{"formula": "low-density non-crystalline InGaZnO₄ (mass density 5.53 g/cm³)", "case": "O atom (bonded to 1 In and 2 Ga at 1.85 to 2.13 Å), defect-free, melt-quenched sample 5", "xc": "LAK on r2SCAN geometries", "remark": "such values missed their lab check; a learned potential made the glass", "¹⁷O quadrupole coupling C_Q (eQV_zz/h) [MHz]": 3.29}
{"formula": "amorphous Ga₂O₃", "case": "O atom (bonded to 3 Ga at 1.86 to 1.94 Å) (the 3rd highest in coupling of 3 such), defect-free, melt-quenched sample 2", "xc": "HSE06 on r2SCAN geometries", "remark": "such values missed their lab check; a learned potential made the glass", "¹⁷O quadrupole coupling C_Q (eQV_zz/h) [MHz]": 5.88}